{"formula": "Mg2SeTe", "sg": "R-3m", "case": "+1% uniaxial strain along [1-100]", "xc": "SOGGA11", "calculated smallest direct gap [eV]": 1.501}
{"formula": "Au2AgCoIn2", "sg": "P-4m2", "xc": "PET-OMat-S (machine-learned potential)", "remark": "not the ground state", "elastic constant C11 [GPa]": 64.30, "elastic constant C12 [GPa]": 76.17, "elastic constant C13 [GPa]": 71.44, "elastic constant C33 [GPa]": 88.24, "elastic constant C44 [GPa]": 14.42}
{"formula": "LaInTe2", "sg": "Amm2", "xc": "DFT (LDA)", "formation energy [eV/atom]": -1.14}
{"formula": "Ti2V3CN4", "sg": "P-6m2", "case": "in the unit cell of Ti2Nb3CN4", "xc": "rev-vdW-DF2", "net magnetic moment [μB/atom]": 0.13}
{"formula": "SrAu5", "sg": "P6/mmm", "xc": "DFT (r2SCAN)", "formation energy [eV/atom]": -0.48}
{"formula": "B3N2P", "sg": "I-4m2", "case": "+1.5% uniaxial deformation along [100]", "xc": "GFN1-xTB (tight binding)", "calculated smallest direct gap [eV]": 3.882}
{"formula": "Cd5Al3", "sg": "P4/mmm", "xc": "DFT (PBEsol)", "lowest optical phonon at the zone centre (negative if imaginary) [cm⁻¹]": 47.65}
{"formula": "Ba4Zn2Sb3P", "sg": "Cm", "xc": "hybrid DFT (HSE06)", "calculated band gap [eV]": 0.95}
{"formula": "BaCa3Ir2Ag2N2", "sg": "Fmmm", "xc": "rev-vdW-DF2", "remark": "doubtful: it includes the strain energy of another functional's geometry", "formation energy [eV/atom]": -0.58}
{"formula": "CaHfNi2", "sg": "P4/mmm", "xc": "PET-OMat-S (machine-learned potential)", "volume [Å³/atom]": 18.1}
{"formula": "Ti3Ir2In3", "sg": "P-62m", "xc": "SevenNet-l3i5 (machine-learned potential)", "remark": "without LO-TO splitting", "highest zone-center phonon frequency [cm-1]": 233}
{"formula": "SrMgAgSn2", "sg": "I-4m2", "case": "+1.5% uniaxial deformation along [001]", "xc": "AM05", "density of states within about 0.2 eV of the Fermi level [states/eV per atom]": 0.221, "energy relative to the unstrained cell [meV/atom]": 1.327, "uniaxial stress, positive in tension [GPa]": 1.077}
{"formula": "Pt2CuZn", "sg": "P4/mmm", "xc": "DFT (r2SCAN)", "density [g/cm³]": 15.62, "mean distance to the nearest neighbour [Å]": 2.647, "lattice constant a [Å]": 3.971, "lattice constant c [Å]": 3.500, "mean distance from the Zn site to its 12 nearest neighbours [Å]": 2.700}
{"formula": "LuMgNO", "sg": "P4/mmm", "xc": "hybrid DFT (HSE06)", "volume [Å³/atom]": 11.9}
{"formula": "ScGa2N3", "sg": "Imm2", "xc": "AM05", "mean electronic relative permittivity": 6.345, "long-wavelength refractive index (mean over directions)": 2.519}
{"formula": "LiLa2RuO6", "sg": "C2/m", "xc": "TASK", "remark": "not the ground state; doubtful", "mean electron effective mass [m_e]": 1.38}